{"compound": "Cd0.8125Hg0.1875Te/magnesium telluride interface on CdTe(001)", "method": "HSE06+SOC", "conduction-band offset (MgTe minus Cd0.8125Hg0.1875Te) [eV]": 1.255, "valence-band offset (Cd0.8125Hg0.1875Te minus MgTe) [eV]": 0.761, "theoretical band gap Eg of Cd0.8125Hg0.1875Te [eV]": 0.919, "theoretical band gap Eg of MgTe [eV]": 2.935}
{"compound": "Pmc21 InGaN2(110) [wurtzite (10-10)]/P42/mmc platinum(II) sulfide (101) junction", "method": "r²SCAN+rVV10", "work of interfacial separation [J/m²]": 1.57, "shortest nearest-neighbor distance across the interface [Å]": 1.71, "interfacial dipole [eV]": -0.83}